Formula	Symmetry	System	Theory	Number of unpaired spins in charge state +2	Number of unpaired spins in charge state +1	Number of unpaired spins in charge state 0	Number of unpaired spins in charge state -2
zinc-blende MgSe	F-43m	interstitial Se	r2SCAN+rVV10 with HSE06 band edges	0.00	1	0.00	0.00